Relaxed structures from a DFT study of Mn substituting for Si at the Σ5 (310)[001] symmetric tilt grain boundary in fluorite CoSi2

They can include metastable forms and reference structures, such as a clean host or a free molecule. Learned potentials proposed many of the starting structures, and made any amorphous part.

A slab (Co58MnSi115, net moment 0.3 μB), relaxed in r2SCAN with the first 30 atoms held:
174
Lattice="10.6311 0 0 0 8.4046 0 0 0 37.41" pbc="T T F"
Co 8.067 4.074 16.045
Si 1.344 8.139 16.164
Si 9.346 8.125 16.172
Si 1.404 2.187 16.713
Si 9.239 2.201 16.705
Co 5.44 6.574 16.734
Si 6.723 2.365 16.77
Si 3.931 2.54 16.78
Co 0.066 6.302 16.896
Co 10.599 3.744 17.556
Si 6.369 4.648 17.812
Co 4.032 4.795 17.834
Si 8.862 5.316 17.937
Co 2.718 0.79 18.036
Si 1.79 5.16 17.973
Si 3.649 7.077 18.015
Si 7.239 7.159 17.986
Co 8.003 0.861 18.071
Si 0.05 6.97 18.975
Si 9.291 2.719 19.149
Si 6.713 2.516 19.182
Si 1.285 2.681 19.154
Si 3.923 2.696 19.159
Co 5.461 6.512 19.225
Co 7.825 4.416 19.842
Si 6.624 0.042 19.986
Si 4.031 0.055 19.976
Si 9.226 0.244 19.969
Si 1.411 0.268 19.961
Co 2.617 4.339 19.97
Si 1.271 5.639 6.782
Si 9.367 5.637 6.788
Co 5.32 1.844 6.92
Si 5.321 4.365 7.022
Si 1.6 7.997 7.356
Si 9.035 8.004 7.358
Co 2.976 4.242 7.549
Co 7.665 4.239 7.551
Si 4.064 8.37 7.57
Si 6.578 8.373 7.576
Co 5.318 6.497 8.245
Si 1.534 2.638 8.268
Si 9.103 2.634 8.27
Mn 0.005 0.914 8.474
Si 3.981 2.41 8.547
Si 6.658 2.409 8.55
Co 0 6.646 8.499
Co 2.596 0.711 9.215
Co 8.043 0.711 9.229
Si 1.391 4.963 9.239
Si 9.243 4.964 9.238
Si 4.022 4.939 9.385
Si 6.613 4.939 9.384
Co 0.004 3.223 9.954
Si 4.006 7.438 10.024
Si 6.629 7.439 10.02
Si 1.353 7.441 10.129
Si 9.288 7.439 10.139
Co 5.316 3.227 10.212
Si 3.958 1.521 10.942
Si 6.677 1.527 10.949
Si 1.319 1.581 10.919
Si 9.319 1.587 10.93
Co 2.681 5.781 10.958
Co 7.952 5.781 10.957
Si 1.317 4.068 11.716
Si 9.31 4.064 11.707
Co 5.318 8.261 11.733
Si 3.972 4.092 11.848
Si 6.65 4.1 11.846
Co 0.013 8.3 11.793
Co 2.646 2.382 12.602
Co 7.979 2.401 12.614
Si 1.343 6.605 12.64
Si 9.301 6.612 12.626
Si 3.989 6.605 12.679
Si 6.65 6.613 12.667
Si 9.293 0.72 13.435
Co 10.613 4.89 13.389
Si 1.36 0.69 13.463
Si 4.009 0.721 13.467
Si 6.63 0.723 13.456
Co 5.307 4.915 13.538
Si 1.271 3.178 14.248
Si 9.327 3.199 14.278
Si 3.916 3.254 14.301
Si 6.69 3.257 14.312
Co 2.671 7.461 14.375
Co 8.017 7.486 14.351
Si 1.313 5.755 15.046
Si 6.737 5.728 15.097
Si 9.327 5.739 15.102
Co 10.623 1.399 15.155
Co 5.311 1.633 15.211
Si 3.941 5.675 15.254
Si 6.649 8.331 15.947
Co 2.453 4.045 15.962
Si 4.023 8.333 15.982
Co 5.304 1.787 20.725
Co 10.595 1.866 20.807
Si 1.343 6.004 20.832
Si 9.252 6.011 20.798
Si 3.96 5.981 20.881
Si 6.673 6.019 21.014
Si 9.229 3.545 21.624
Co 2.646 7.727 21.644
Si 1.321 3.53 21.664
Si 3.978 3.489 21.665
Si 6.601 3.497 21.659
Co 7.99 7.737 21.681
Si 1.309 1.005 22.491
Si 3.985 0.997 22.503
Si 6.614 0.993 22.511
Si 9.291 1.024 22.508
Co 10.588 5.203 22.469
Co 5.29 5.163 22.565
Co 2.651 2.677 23.328
Co 7.937 2.69 23.322
Si 1.319 6.87 23.339
Si 3.961 6.874 23.354
Si 6.623 6.886 23.379
Si 9.28 6.878 23.367
Co 5.294 0.155 24.202
Co 10.617 0.159 24.159
Si 3.959 4.335 24.22
Si 6.621 4.341 24.232
Si 1.303 4.363 24.171
Si 9.282 4.357 24.18
Si 1.31 1.843 24.989
Si 9.273 1.843 25.01
Si 3.982 1.857 25.026
Si 6.615 1.854 25.036
Co 7.934 6.031 25.048
Co 2.648 6.024 25.055
Si 1.357 7.763 25.808
Si 9.239 7.757 25.817
Co 5.295 3.548 25.937
Co 10.622 3.508 25.879
Si 3.973 7.72 25.892
Si 6.587 7.698 25.916
Co 2.644 1.032 26.689
Co 7.925 0.999 26.708
Si 1.308 5.205 26.722
Si 9.295 5.204 26.677
Si 3.903 5.182 26.777
Si 6.67 5.194 26.771
Co 10.626 6.972 27.404
Si 9.303 2.639 27.535
Si 1.286 2.66 27.563
Si 3.955 2.695 27.564
Si 6.65 2.716 27.612
Co 5.243 6.834 27.667
Si 1.266 0.211 28.345
Si 6.637 0.118 28.397
Si 3.932 0.202 28.386
Si 9.239 0.172 28.419
Co 8.12 4.363 28.45
Co 2.523 4.35 28.566
Si 9.394 6.151 29.03
Si 1.229 6.143 29.167
Co 5.305 1.801 29.27
Co 10.579 1.845 29.299
Si 6.542 5.894 29.252
Si 3.79 6.162 29.255
Si 4.199 3.628 29.944
Co 10.582 4.326 30.049
Co 2.516 7.828 30.049
Si 8.759 2.902 30.14
Co 7.922 7.539 30.075
Si 1.772 2.87 30.152
Co 6.561 3.64 30.224
Si 6.99 1.157 30.643
Si 3.637 1.24 30.692
Si 8.255 5.232 30.915

A slab (Co58MnSi115, net moment 2.6 μB), relaxed in r2SCAN with the first 30 atoms held:
174
Lattice="10.6311 0 0 0 8.4046 0 0 0 37.41" pbc="T T F"
Co 8.067 4.074 16.045
Si 1.344 8.139 16.164
Si 9.346 8.125 16.172
Si 1.404 2.187 16.713
Si 9.239 2.201 16.705
Co 5.44 6.574 16.734
Si 6.723 2.365 16.77
Si 3.931 2.54 16.78
Co 0.066 6.302 16.896
Co 10.599 3.744 17.556
Si 6.369 4.648 17.812
Co 4.032 4.795 17.834
Si 8.862 5.316 17.937
Co 2.718 0.79 18.036
Si 1.79 5.16 17.973
Si 3.649 7.077 18.015
Si 7.239 7.159 17.986
Co 8.003 0.861 18.071
Si 0.05 6.97 18.975
Si 9.291 2.719 19.149
Si 6.713 2.516 19.182
Si 1.285 2.681 19.154
Si 3.923 2.696 19.159
Co 5.461 6.512 19.225
Co 7.825 4.416 19.842
Si 6.624 0.042 19.986
Si 4.031 0.055 19.976
Si 9.226 0.244 19.969
Si 1.411 0.268 19.961
Co 2.617 4.339 19.97
Si 10.452 1.532 6.426
Si 1.019 5.379 6.72
Co 5.374 1.606 6.811
Si 9.275 5.763 6.827
Si 4.077 8.398 7.501
Co 2.583 4.072 7.616
Co 7.962 4.085 7.592
Si 9.219 8.158 7.566
Si 1.199 8.402 7.567
Si 6.589 8.332 7.69
Mn 2.67 6.582 8.217
Si 1.294 2.39 8.401
Si 3.973 2.399 8.397
Si 6.663 2.412 8.448
Si 9.259 2.415 8.431
Co 5.24 6.627 8.399
Co 0.086 6.615 8.463
Co 2.639 0.65 9.219
Si 4.061 4.808 9.2
Si 6.637 4.934 9.226
Si 9.277 4.923 9.248
Co 7.99 0.677 9.275
Si 1.267 4.819 9.302
Co 5.32 3.205 10.146
Co 10.599 3.202 10.093
Si 6.623 7.403 10.079
Si 9.322 7.429 10.123
Si 1.272 7.482 10.192
Si 4.052 7.478 10.155
Co 2.678 5.782 10.845
Si 1.322 1.544 10.93
Si 3.974 1.537 10.912
Si 6.66 1.545 10.947
Co 7.957 5.762 10.935
Si 9.291 1.537 10.963
Si 1.339 4.069 11.754
Si 3.976 4.092 11.774
Si 6.638 4.088 11.781
Si 9.278 4.057 11.76
Co 5.333 8.277 11.796
Co 10.626 8.281 11.835
Co 2.661 2.386 12.589
Co 7.956 2.402 12.636
Si 1.356 6.582 12.621
Si 3.978 6.59 12.642
Si 9.288 6.594 12.628
Si 6.659 6.599 12.661
Co 10.626 4.896 13.412
Si 1.363 0.694 13.459
Si 4.009 0.735 13.481
Si 6.631 0.728 13.484
Si 9.279 0.717 13.451
Co 5.295 4.91 13.492
Si 1.28 3.17 14.248
Si 9.326 3.198 14.282
Si 3.924 3.252 14.286
Si 6.672 3.265 14.309
Co 2.676 7.45 14.353
Co 8.008 7.475 14.359
Si 6.711 5.715 15.085
Si 9.323 5.741 15.107
Si 1.323 5.764 15.057
Co 10.628 1.396 15.161
Co 5.306 1.636 15.229
Si 3.959 5.668 15.242
Co 2.46 4.044 15.957
Si 4.019 8.326 15.977
Si 6.646 8.332 15.954
Co 5.304 1.787 20.725
Co 10.595 1.866 20.807
Si 1.344 6.004 20.832
Si 9.252 6.011 20.798
Si 3.96 5.982 20.881
Si 6.672 6.018 21.014
Si 9.229 3.546 21.624
Co 2.646 7.728 21.644
Si 1.321 3.53 21.664
Si 3.978 3.489 21.665
Si 6.601 3.498 21.658
Co 7.989 7.737 21.681
Si 1.309 1.005 22.491
Si 3.985 0.998 22.504
Si 6.614 0.993 22.511
Si 9.291 1.024 22.507
Co 10.588 5.203 22.469
Co 5.29 5.163 22.565
Co 2.651 2.677 23.328
Co 7.937 2.69 23.322
Si 1.319 6.87 23.339
Si 3.961 6.874 23.354
Si 6.623 6.886 23.379
Si 9.28 6.878 23.367
Co 5.294 0.155 24.202
Co 10.616 0.16 24.159
Si 3.959 4.335 24.221
Si 6.621 4.341 24.232
Si 1.303 4.363 24.171
Si 9.281 4.357 24.18
Si 1.31 1.843 24.989
Si 9.273 1.843 25.01
Si 3.982 1.857 25.027
Si 6.615 1.855 25.036
Co 7.934 6.032 25.048
Co 2.648 6.025 25.055
Si 1.358 7.763 25.808
Si 9.239 7.758 25.817
Co 5.295 3.548 25.937
Co 10.622 3.508 25.879
Si 3.974 7.72 25.892
Si 6.587 7.699 25.916
Co 2.644 1.032 26.689
Co 7.925 0.999 26.708
Si 1.308 5.205 26.722
Si 9.295 5.205 26.677
Si 3.903 5.183 26.777
Si 6.67 5.194 26.771
Co 10.626 6.972 27.404
Si 9.303 2.639 27.535
Si 1.286 2.66 27.563
Si 3.955 2.695 27.564
Si 6.651 2.716 27.612
Co 5.243 6.834 27.667
Si 1.266 0.211 28.345
Si 6.637 0.119 28.397
Si 3.932 0.202 28.386
Si 9.239 0.173 28.419
Co 8.121 4.363 28.449
Co 2.522 4.35 28.566
Si 9.394 6.152 29.03
Si 1.229 6.143 29.167
Co 5.305 1.802 29.27
Co 10.579 1.845 29.3
Si 6.543 5.895 29.252
Si 3.791 6.161 29.255
Si 4.199 3.629 29.944
Co 10.583 4.326 30.047
Co 2.517 7.828 30.049
Si 8.759 2.902 30.14
Co 7.923 7.54 30.075
Si 1.773 2.87 30.152
Co 6.562 3.639 30.224
Si 6.99 1.157 30.644
Si 3.637 1.241 30.692
Si 8.255 5.232 30.914

A slab (Co58MnSi115, net moment 3.8 μB), relaxed in r2SCAN with the first 30 atoms held:
174
Lattice="10.6311 0 0 0 8.4046 0 0 0 37.41" pbc="T T F"
Co 8.067 4.074 16.045
Si 1.344 8.139 16.164
Si 9.346 8.125 16.172
Si 1.404 2.187 16.713
Si 9.239 2.201 16.705
Co 5.44 6.574 16.734
Si 6.723 2.365 16.77
Si 3.931 2.54 16.78
Co 0.066 6.302 16.896
Co 10.599 3.744 17.556
Si 6.369 4.648 17.812
Co 4.032 4.795 17.834
Si 8.862 5.316 17.937
Co 2.718 0.79 18.036
Si 1.79 5.16 17.973
Si 3.649 7.077 18.015
Si 7.239 7.159 17.986
Co 8.003 0.861 18.071
Si 0.05 6.97 18.975
Si 9.291 2.719 19.149
Si 6.713 2.516 19.182
Si 1.285 2.681 19.154
Si 3.923 2.696 19.159
Co 5.461 6.512 19.225
Co 7.825 4.416 19.842
Si 6.624 0.042 19.986
Si 4.031 0.055 19.976
Si 9.226 0.244 19.969
Si 1.411 0.268 19.961
Co 2.617 4.339 19.97
Si 10.607 1.46 6.48
Mn 2.523 1.631 6.542
Co 5.201 1.576 6.797
Si 9.387 5.738 6.814
Si 3.933 5.64 6.881
Si 1.231 5.673 6.87
Co 2.627 4.032 7.538
Si 9.254 8.141 7.537
Si 3.995 8.26 7.539
Co 7.973 4.115 7.555
Si 1.358 8.104 7.602
Si 6.59 8.378 7.642
Co 5.315 6.601 8.289
Si 6.635 2.434 8.371
Si 9.275 2.451 8.384
Si 1.253 2.429 8.497
Si 4.024 2.455 8.48
Co 0.012 6.602 8.573
Co 2.662 0.726 9.208
Co 8.003 0.726 9.215
Si 6.646 4.941 9.205
Si 9.251 4.922 9.25
Si 1.359 4.902 9.29
Si 3.99 4.907 9.261
Si 6.637 7.438 10.049
Co 5.329 3.261 10.127
Co 10.6 3.257 10.095
Si 4.016 7.44 10.054
Si 9.283 7.471 10.148
Si 1.369 7.468 10.152
Si 1.325 1.555 10.929
Si 3.991 1.552 10.92
Si 6.662 1.568 10.911
Si 9.301 1.558 10.932
Co 2.705 5.772 10.942
Co 7.935 5.777 10.937
Si 1.344 4.077 11.767
Si 3.998 4.079 11.807
Si 6.637 4.095 11.791
Si 9.269 4.08 11.761
Co 0.015 8.288 11.807
Co 5.324 8.275 11.752
Co 2.664 2.377 12.599
Co 7.963 2.399 12.619
Si 1.353 6.594 12.636
Si 9.294 6.604 12.619
Si 3.998 6.606 12.668
Si 6.651 6.611 12.659
Si 9.29 0.722 13.429
Co 10.614 4.899 13.418
Si 1.368 0.691 13.46
Si 4.016 0.725 13.47
Si 6.626 0.73 13.459
Co 5.312 4.912 13.516
Si 1.278 3.175 14.246
Si 9.323 3.197 14.279
Si 3.927 3.255 14.29
Si 6.683 3.258 14.306
Co 8.014 7.487 14.347
Co 2.68 7.458 14.372
Si 6.727 5.725 15.089
Si 9.319 5.748 15.107
Si 1.324 5.763 15.055
Co 10.624 1.395 15.155
Co 5.31 1.635 15.221
Si 3.955 5.671 15.245
Si 6.65 8.331 15.945
Co 2.459 4.045 15.96
Si 4.025 8.333 15.982
Co 5.304 1.787 20.725
Co 10.595 1.865 20.807
Si 1.345 6.005 20.829
Si 9.25 6.01 20.795
Si 3.964 5.98 20.884
Si 6.669 6.015 21.016
Si 9.227 3.544 21.624
Co 2.646 7.728 21.642
Si 1.322 3.529 21.663
Si 3.978 3.488 21.667
Si 6.601 3.497 21.661
Co 7.989 7.736 21.68
Si 1.308 1.007 22.491
Si 3.986 0.998 22.503
Si 6.615 0.992 22.507
Si 9.29 1.024 22.506
Co 10.589 5.201 22.464
Co 5.291 5.16 22.573
Co 2.651 2.678 23.333
Co 7.936 2.687 23.325
Si 1.315 6.872 23.334
Si 3.964 6.876 23.353
Si 6.627 6.884 23.381
Si 9.283 6.876 23.364
Co 5.3 0.159 24.2
Co 10.612 0.16 24.155
Si 3.964 4.332 24.232
Si 6.619 4.335 24.242
Si 1.298 4.362 24.17
Si 9.281 4.356 24.175
Si 1.296 1.848 24.987
Si 6.623 1.846 25.046
Si 9.27 1.841 25.014
Si 3.982 1.85 25.026
Co 2.643 6.026 25.044
Co 7.946 6.026 25.043
Si 1.346 7.753 25.802
Si 9.246 7.754 25.818
Co 10.609 3.515 25.875
Si 3.975 7.716 25.883
Si 6.611 7.705 25.901
Co 5.294 3.525 25.956
Co 2.626 1.021 26.669
Co 7.944 1.002 26.73
Si 1.29 5.225 26.705
Si 9.299 5.216 26.695
Si 3.896 5.172 26.764
Si 6.69 5.171 26.758
Co 10.63 6.998 27.431
Si 1.283 2.664 27.553
Si 3.919 2.686 27.584
Si 6.644 2.698 27.63
Si 9.313 2.653 27.557
Co 5.279 6.808 27.594
Si 3.975 0.19 28.336
Si 6.641 0.093 28.388
Si 1.288 0.227 28.388
Si 9.261 0.2 28.463
Co 2.49 4.374 28.502
Co 8.102 4.372 28.467
Si 9.404 6.172 29.051
Co 5.297 1.782 29.231
Si 6.535 5.909 29.234
Si 3.885 6.056 29.25
Si 1.276 6.183 29.18
Co 0.003 1.872 29.332
Si 4.117 3.559 29.973
Co 10.578 4.38 30.038
Co 2.652 7.815 29.987
Si 8.784 2.909 30.136
Co 7.912 7.55 30.086
Si 1.788 2.939 30.161
Co 6.544 3.583 30.237
Si 6.986 1.186 30.613
Si 8.226 5.234 30.911

A slab (Co58MnSi115, net moment 2.2 μB), relaxed in r2SCAN with the first 30 atoms held:
174
Lattice="10.6311 0 0 0 8.4046 0 0 0 37.41" pbc="T T F"
Co 8.067 4.074 16.045
Si 1.344 8.139 16.164
Si 9.346 8.125 16.172
Si 1.404 2.187 16.713
Si 9.239 2.201 16.705
Co 5.44 6.574 16.734
Si 6.723 2.365 16.77
Si 3.931 2.54 16.78
Co 0.066 6.302 16.896
Co 10.599 3.744 17.556
Si 6.369 4.648 17.812
Co 4.032 4.795 17.834
Si 8.862 5.316 17.937
Co 2.718 0.79 18.036
Si 1.79 5.16 17.973
Si 3.649 7.077 18.015
Si 7.239 7.159 17.986
Co 8.003 0.861 18.071
Si 0.05 6.97 18.975
Si 9.291 2.719 19.149
Si 6.713 2.516 19.182
Si 1.285 2.681 19.154
Si 3.923 2.696 19.159
Co 5.461 6.512 19.225
Co 7.825 4.416 19.842
Si 6.624 0.042 19.986
Si 4.031 0.055 19.976
Si 9.226 0.244 19.969
Si 1.411 0.268 19.961
Co 2.617 4.339 19.97
Co 5.293 1.572 6.823
Si 1.462 5.87 6.815
Si 4.083 5.591 6.88
Si 9.115 5.896 6.863
Mn 10.625 4.074 7.375
Co 2.684 4.086 7.569
Co 7.854 4.182 7.605
Si 1.21 8.091 7.637
Si 9.439 8.116 7.642
Si 4.054 8.316 7.609
Si 6.599 8.384 7.663
Si 1.392 2.382 8.334
Si 9.158 2.479 8.314
Co 5.373 6.618 8.313
Si 3.984 2.426 8.433
Si 6.611 2.444 8.425
Co 0.002 6.352 8.646
Co 2.59 0.665 9.143
Co 8.076 0.718 9.159
Si 1.535 4.893 9.335
Si 4.042 4.907 9.282
Si 6.581 4.929 9.304
Si 9.077 4.916 9.33
Co 10.622 3.321 9.957
Si 1.353 7.407 10.14
Si 4.023 7.442 10.053
Si 9.29 7.423 10.148
Si 6.667 7.466 10.076
Co 5.297 3.211 10.154
Si 3.947 1.518 10.893
Si 6.684 1.544 10.899
Si 1.309 1.584 10.871
Si 9.335 1.593 10.899
Co 2.755 5.783 10.973
Co 7.894 5.786 11.003
Si 1.344 4.072 11.746
Si 9.285 4.072 11.742
Co 5.322 8.286 11.747
Si 4.001 4.069 11.836
Si 6.614 4.08 11.822
Co 0.018 8.307 11.764
Co 2.638 2.367 12.577
Co 7.985 2.392 12.593
Si 1.36 6.605 12.635
Si 9.299 6.621 12.632
Si 4.008 6.615 12.703
Si 6.631 6.62 12.699
Si 1.355 0.684 13.447
Si 9.301 0.716 13.42
Co 10.618 4.898 13.391
Si 4.006 0.729 13.464
Si 6.634 0.737 13.458
Co 5.304 4.91 13.55
Si 1.275 3.173 14.243
Si 3.909 3.245 14.286
Si 9.325 3.198 14.274
Si 6.696 3.252 14.299
Co 2.671 7.465 14.381
Co 8.018 7.493 14.358
Si 1.316 5.758 15.049
Co 10.624 1.397 15.15
Si 6.74 5.726 15.101
Si 9.329 5.741 15.101
Co 5.31 1.637 15.214
Si 3.938 5.671 15.261
Si 6.646 8.335 15.949
Co 2.453 4.042 15.958
Si 4.024 8.338 15.985
Co 5.304 1.787 20.725
Co 10.595 1.866 20.807
Si 1.344 6.004 20.832
Si 9.252 6.011 20.797
Si 3.96 5.981 20.881
Si 6.673 6.018 21.014
Si 9.229 3.546 21.624
Co 2.646 7.727 21.644
Si 1.321 3.53 21.663
Si 3.978 3.489 21.665
Si 6.601 3.497 21.659
Co 7.99 7.737 21.682
Si 1.31 1.005 22.491
Si 3.985 0.997 22.503
Si 6.614 0.993 22.511
Si 9.291 1.024 22.508
Co 10.588 5.203 22.468
Co 5.29 5.163 22.566
Co 2.65 2.677 23.328
Co 7.937 2.69 23.323
Si 1.319 6.87 23.339
Si 3.961 6.874 23.354
Si 6.623 6.886 23.379
Si 9.28 6.878 23.367
Co 5.294 0.155 24.202
Co 10.617 0.159 24.159
Si 3.959 4.335 24.221
Si 6.621 4.341 24.232
Si 1.303 4.363 24.171
Si 9.282 4.357 24.179
Si 1.31 1.843 24.99
Si 9.273 1.843 25.01
Si 3.982 1.857 25.027
Si 6.615 1.854 25.036
Co 7.934 6.032 25.048
Co 2.648 6.025 25.055
Si 1.357 7.763 25.808
Si 9.239 7.757 25.817
Co 5.295 3.548 25.937
Co 10.622 3.508 25.879
Si 3.973 7.72 25.892
Si 6.587 7.698 25.916
Co 2.644 1.032 26.689
Co 7.926 0.999 26.708
Si 1.308 5.205 26.722
Si 9.295 5.205 26.677
Si 3.903 5.183 26.776
Si 6.67 5.194 26.771
Co 10.626 6.972 27.405
Si 9.303 2.638 27.535
Si 1.286 2.66 27.563
Si 3.955 2.695 27.564
Si 6.65 2.716 27.612
Co 5.243 6.834 27.667
Si 1.266 0.211 28.345
Si 6.637 0.119 28.397
Si 3.932 0.202 28.386
Si 9.239 0.172 28.42
Co 8.12 4.363 28.449
Co 2.523 4.35 28.565
Si 9.394 6.151 29.031
Si 1.229 6.143 29.167
Co 5.305 1.801 29.27
Co 10.578 1.846 29.3
Si 6.543 5.894 29.251
Si 3.79 6.162 29.255
Si 4.199 3.629 29.944
Co 10.581 4.327 30.049
Co 2.517 7.827 30.05
Si 8.759 2.902 30.141
Co 7.922 7.539 30.076
Si 1.772 2.871 30.151
Co 6.561 3.639 30.224
Si 6.991 1.158 30.643
Si 3.636 1.241 30.692
Si 8.254 5.232 30.915

A slab (Co58MnSi115, net moment 3.8 μB), relaxed in r2SCAN with the first 30 atoms held:
174
Lattice="10.6311 0 0 0 8.4046 0 0 0 37.41" pbc="T T F"
Co 8.067 4.074 16.045
Si 1.344 8.139 16.164
Si 9.346 8.125 16.172
Si 1.404 2.187 16.713
Si 9.239 2.201 16.705
Co 5.44 6.574 16.734
Si 6.723 2.365 16.77
Si 3.931 2.54 16.78
Co 0.066 6.302 16.896
Co 10.599 3.744 17.556
Si 6.369 4.648 17.812
Co 4.032 4.795 17.834
Si 8.862 5.316 17.937
Co 2.718 0.79 18.036
Si 1.79 5.16 17.973
Si 3.649 7.077 18.015
Si 7.239 7.159 17.986
Co 8.003 0.861 18.071
Si 0.05 6.97 18.975
Si 9.291 2.719 19.149
Si 6.713 2.516 19.182
Si 1.285 2.681 19.154
Si 3.923 2.696 19.159
Co 5.461 6.512 19.225
Co 7.825 4.416 19.842
Si 6.624 0.042 19.986
Si 4.031 0.055 19.976
Si 9.226 0.244 19.969
Si 1.411 0.268 19.961
Co 2.617 4.339 19.97
Si 10.623 1.451 6.503
Co 5.287 1.534 6.808
Si 9.371 5.75 6.824
Si 1.227 5.725 6.863
Si 3.936 5.68 6.882
Co 2.613 4.083 7.545
Co 7.977 4.1 7.561
Si 1.393 8.198 7.587
Si 9.22 8.179 7.566
Si 3.965 8.307 7.597
Si 6.633 8.349 7.654
Co 5.323 6.604 8.299
Si 1.301 2.383 8.418
Si 3.968 2.435 8.4
Si 6.643 2.422 8.401
Si 9.284 2.43 8.398
Co 0 6.637 8.54
Si 3.979 4.898 9.248
Si 6.645 4.932 9.205
Si 9.268 4.924 9.246
Co 2.662 0.712 9.266
Co 7.988 0.727 9.275
Si 1.341 4.91 9.271
Co 5.308 3.254 10.104
Co 10.616 3.251 10.077
Si 4.024 7.426 10.056
Si 6.633 7.428 10.064
Si 1.349 7.46 10.143
Si 9.289 7.468 10.154
Si 1.318 1.562 10.931
Si 3.994 1.557 10.922
Si 6.642 1.575 10.928
Si 9.314 1.562 10.945
Co 2.695 5.77 10.935
Co 7.941 5.765 10.936
Si 1.345 4.071 11.759
Si 3.99 4.078 11.796
Si 6.628 4.087 11.775
Si 9.278 4.071 11.752
Co 0.015 8.284 11.821
Co 5.321 8.269 11.762
Co 2.665 2.381 12.606
Co 7.961 2.402 12.62
Si 1.354 6.593 12.634
Si 9.294 6.6 12.62
Si 3.992 6.599 12.668
Si 6.652 6.604 12.656
Si 9.287 0.722 13.434
Co 10.615 4.896 13.412
Si 1.37 0.693 13.461
Si 4.014 0.725 13.472
Si 6.625 0.729 13.463
Co 5.31 4.906 13.507
Si 1.278 3.176 14.248
Si 9.322 3.198 14.279
Si 3.928 3.255 14.292
Si 6.683 3.259 14.304
Co 8.012 7.484 14.347
Co 2.679 7.458 14.373
Si 6.72 5.722 15.085
Si 9.321 5.747 15.105
Si 1.323 5.762 15.054
Co 10.623 1.397 15.156
Co 5.31 1.634 15.222
Si 3.959 5.67 15.24
Si 6.65 8.329 15.946
Co 2.46 4.046 15.96
Si 4.025 8.332 15.983
Co 5.302 1.788 20.726
Co 10.6 1.864 20.808
Si 1.347 6.006 20.827
Si 9.248 6.014 20.792
Si 3.96 5.981 20.88
Si 6.673 6.019 21.012
Si 9.234 3.547 21.614
Co 2.644 7.731 21.643
Si 1.326 3.526 21.67
Si 3.969 3.484 21.676
Si 6.601 3.496 21.655
Co 7.991 7.739 21.682
Si 1.306 1.003 22.499
Si 3.978 1.001 22.498
Si 6.61 0.989 22.51
Si 9.303 1.016 22.513
Co 10.591 5.207 22.454
Co 5.29 5.162 22.562
Co 7.948 2.681 23.305
Si 1.307 6.878 23.334
Si 3.959 6.872 23.346
Co 2.641 2.667 23.358
Si 6.621 6.889 23.374
Si 9.297 6.891 23.364
Co 5.277 0.158 24.202
Co 10.626 0.165 24.186
Si 3.963 4.335 24.217
Si 6.645 4.345 24.209
Si 1.294 4.373 24.167
Si 9.28 4.362 24.157
Si 1.308 1.842 25.035
Si 6.639 1.829 25.015
Si 9.267 1.845 25.017
Co 2.631 6.046 25.038
Co 7.959 6.043 25.028
Si 3.954 1.827 25.053
Co 5.346 3.506 25.896
Co 10.594 3.54 25.86
Si 1.326 7.747 25.853
Si 3.949 7.734 25.882
Si 6.616 7.705 25.88
Si 9.257 7.755 25.854
Co 7.928 1.01 26.733
Si 1.304 5.224 26.721
Si 3.943 5.174 26.681
Si 6.692 5.163 26.718
Si 9.282 5.221 26.693
Co 2.594 1.02 26.816
Si 1.214 2.722 27.516
Si 4.028 2.68 27.46
Si 9.274 2.674 27.521
Co 10.611 6.952 27.5
Co 5.286 6.801 27.554
Si 6.618 2.7 27.686
Si 4.001 0.042 28.379
Si 6.598 0.11 28.354
Co 2.672 4.279 28.376
Co 8.072 4.376 28.443
Si 1.113 0.187 28.484
Si 9.205 0.234 28.51
Si 9.277 6.201 29.073
Si 6.477 5.869 29.204
Si 3.856 6.039 29.185
Co 5.182 1.734 29.266
Co 10.56 2.008 29.315
Si 1.192 5.952 29.259
Mn 2.658 1.805 29.39
Si 4.255 3.692 29.912
Co 2.568 7.697 29.973
Si 8.685 2.923 30.146
Si 1.376 3.608 30.147
Co 7.78 7.575 30.068
Co 6.501 3.53 30.184
Co 10.095 4.602 30.347
Si 6.922 1.204 30.606
Si 7.959 5.252 30.954
